Computed values

GGA-PBEsol predicts that ZnIn4N4S (R3m) (-1% biaxial strain in the (0001) plane) has a volume of 15.9 Å³ per atom.
r2SCAN+D3(BJ) gives Rb2ZrClI3Br2 (#8) a computed band gap of 2.27 eV.
HSE gives RbLi2SbBr6 (#148) (biaxially strained by -0.8% in the (0001) plane) (remark: without LO-TO splitting) a top optical phonon of 262 cm⁻¹.
DFT-LDA predicts that K2Li2SeTe (P4mm) has a mean electron mass of 0.26 electron masses.
HISS predicts that ordered Ba0.5Sr0.5TaNS2 (#107) has a computed smallest direct gap of 1.155 eV.
BLYP gives γ-SrRh2As2 a volume of 21.9 Å³ per atom.
DFT-LDA gives ordered Cs0.5Rb0.5CaP (#99) a hole mass (harmonic mean over directions) of 0.713 m_e.
vdW-DF3-opt1 gives intermetallic Nb4CuAg (#99) a computed band gap of 0.00 eV.
HISS predicts that intermetallic VSn3 (#139) has a computed band gap of 0.00 eV.
HSE predicts that HfNiC (P-62m) has a computed band gap of 0.00 eV.
GGA-PBEsol gives Lu3GaAlN5 (lutetium gallium aluminum nitride) (#107) (at the lattice parameters of Sc3GaAlN5) a computed band gap of 0.00 eV.
HSE predicts that intermetallic YCu2Al3 (#191) has a lowest optical phonon at the zone centre (negative if imaginary) of 124.8 cm⁻¹.
HSE predicts that ordered CoPSe0.75S0.25 (#146) has a mean electron mass of 1.76 electron masses.
DFT-LDA gives intermetallic Nb4Ni (#69) a computed band gap of 0.00 eV.
GFN1-xTB (tight binding) gives ordered InP0.75Sb0.25 (#121) a lowest optical phonon at the zone centre (negative if imaginary) of 26.32 cm⁻¹.
mBEEF predicts that ScAu2Sb (I4/mmm) has a density of states within about 0.2 eV of the Fermi level of 0.383 states/eV per atom and a mean Fermi velocity of 7.721 10⁵ m/s.
rev-vdW-DF2 predicts that intermetallic Sr2In (#139) (remark: without LO-TO splitting) has a top optical phonon of 108 cm⁻¹.
r²SCAN predicts that BaCa2PBi (#99) has a computed band gap of 1.66 eV.
GGA-PBEsol predicts that Ni7Al (I4/mmm) (+0.75% biaxial strain in the (100) plane) has a lowest optical phonon at the zone centre (negative if imaginary) of 149.2 cm⁻¹.
WC predicts that Ag2Cu2TiTe4 (silver copper titanium telluride) (#121) (biaxially strained by +1.5% in the (001) plane) has a computed smallest direct gap of 1.081 eV.
HSE predicts that Ce2Co2Si3Ge3 (C2) has a computed band gap of 0.00 eV.
HSE predicts that intermetallic ZrVSn (#139) has a density of states within about 0.2 eV of the Fermi level of 0.438 states/eV per atom.
vdW-DF2 predicts that Au5GaSb (P4/mmm) has a density of states within about 0.2 eV of the Fermi level of 0.314 states/eV per atom.
r2SCAN+SOC gives intermetallic TiRhAu (#15) a volume of 15.5 Å³ per atom.